Simulation summary

Crystal	System	Functional	Remark	Result
Si vacancy with added H near the interface of pseudomorphic Si0.75Ge0.25 on Si(001)	3.4 Å into the Si0.75Ge0.25 from interface 1	TASK	one site in one model; one charge is only metastable; the same calculation in HSE06 missed its lab check	trap energy E_T − E_V for the +1/0 transition, with respect to the Si0.75Ge0.25 valence band -0.19 eV; trap energy E_T − E_V for the -1/-2 transition, with respect to the Si0.75Ge0.25 valence band 1.17 eV
a Si vacancy near the interface of SiO2 on Si0.75Ge0.25(110) strained to Si	8.5 Å into the Si0.75Ge0.25 from interface 2, at a site bonded to 1 Ge + 3 Si	r2SCAN	one site in one model; a nearby site is lower; a lower state of another sort isn't counted; the same calculation in HSE06 missed its lab check	trap energy E_T − E_V for the 0/-1 transition, with respect to the Si0.75Ge0.25 valence band 0.29 eV